r2SCAN+U predicts that Fr2Cu3NiF10 (P-1, #2) has a me* of 5.80 m_e.